- low-density amorphous structure of InGaZnO4 at 4.75 grams per cubic centimetre, O atom (neighbours Zn at 1.94 Å (which has 3 O), Zn at 2.06 Å (3 O), In at 2.20 Å (5 O), In at 2.21 Å (5 O); 2.78 Å from the defect) at an O vacancy (charge +2; the missing O was bonded to 1 In and 3 Zn; nearest metals In at 2.0 Å, Zn at 2.0 Å, Zn at 2.3 Å, Zn at 3.1 Å and Zn at 3.2 Å): r²SCAN (remark: such values missed their lab check; a learned potential made the glass) ¹⁷O C_Q 1.95 MHz, EFG asymmetry parameter η 0.64
- the gas-phase reaction SnH2Br2 → SnH2Br + Br: r2SCAN-D4//PBE0-D3(BJ) bond dissociation enthalpy, ΔH_298 319.4 kJ mol⁻¹
- clean (0001) face of β-Si3N4, reaction HfCl4 → HfCl3* + Cl* (dissociative adsorption), 1.50 nm² supercell: rev-vdW-DF2//r2SCAN+rVV10 (remark: not checked against measurements) reaction energy ΔE, separated reactants → product, at the most favorable site found -5.62 eV
- amorphous In-Zn-O with In:Zn = 1:1, O atom (bonded to 2 In and 2 Zn; 3.54 Å from the defect) at an O vacancy (charge +2; the missing O was bonded to 3 In and 2 Zn; nearest metals In at 2.0 Å, In at 2.4 Å, Zn at 2.5 Å, Zn at 2.7 Å and In at 2.7 Å): LAK on r2SCAN geometries (remark: such values missed their lab check; a learned potential made the glass) ¹⁷O C_Q -2.03 MHz